DFT results

compound; theory; remark; reaction energy (each species adsorbed separately) [eV]
Al(N(CH3)2)3F* → Al(N(CH3)2)3* + F* on the Al/Ir-terminated IrAl(110) surface; RPBE//rev-vdW-DF2; this method puts whole depositions too far uphill; -0.09
splitting of adsorbed Ta(NH)F into adsorbed Ta(NH) and one fluorine adatom on the nitrogen-terminated (10-11) plane of epsilon-phase TaN; RPBE//rev-vdW-DF2; this method puts whole depositions too far uphill; 0.49
surface reaction Ir(CH2CHCH2)(CO)3* → Ir(CH2CHCH)(CO)3* + H* on the Si-terminated IrSi(011) surface (axes b < a < c); rev-vdW-DF2; this method puts whole depositions too far uphill; 0.31
reaction Ru(PF3)* → Ru* + PF3* on Ru/Si-terminated CsCl-type RuSi(110); optB88-vdW//rev-vdW-DF2; this method puts whole depositions too far uphill; 0.14